Calculated properties

formula	system	method	remark	result
gaseous ZnCl2(NHMe2)	name: dichloro(dimethylamine)zinc	ωB97M-V//ωB97X-D3(BJ)	-	Zn 4s share of the extra electron's orbital in the relaxed anion 54 %; Cl 3p share of the extra electron's orbital in the relaxed anion 16 %; share of the extra electron's orbital in the relaxed anion that lies outside the free atoms' occupied shells 22 %; root-mean-square radius of the extra electron's orbital in the relaxed anion 2.1 Å
gaseous Zn(OH)(iPr-amd)	name: (N,N'-diisopropylacetamidinato)(hydroxo)zinc	ωB97M-V//ωB97X-D3(BJ)	the ion is at best metastable	Zn 4s share of the extra electron's orbital in the relaxed anion 49 %; O 2p share of the extra electron's orbital in the relaxed anion 7 %; N 2p share of the extra electron's orbital in the relaxed anion 7 %; share of the extra electron's orbital in the relaxed anion that lies outside the free atoms' occupied shells 31 %; root-mean-square radius of the extra electron's orbital in the relaxed anion 2.3 Å
gaseous ZnCl(NEt2)	name: chloro(diethylamido)zinc	ωB97M-V//ωB97X-D3(BJ)	-	Zn 4s share of the extra electron's orbital in the relaxed anion 52 %; Cl 3p share of the extra electron's orbital in the relaxed anion 9 %; N 2p share of the extra electron's orbital in the relaxed anion 9 %; share of the extra electron's orbital in the relaxed anion that lies outside the free atoms' occupied shells 22 %; root-mean-square radius of the extra electron's orbital in the relaxed anion 2.1 Å
gaseous Zn(SiH3)2	name: bis(silyl)zinc	ωB97M-V//ωB97X-D3(BJ)	-	Zn 4s share of the extra electron's orbital in the relaxed anion 28 %; Si 3p share of the extra electron's orbital in the relaxed anion 22 %; H 1s share of the extra electron's orbital in the relaxed anion 8 %; Si 3s share of the extra electron's orbital in the relaxed anion 8 %; share of the extra electron's orbital in the relaxed anion that lies outside the free atoms' occupied shells 33 %; root-mean-square radius of the extra electron's orbital in the relaxed anion 2.5 Å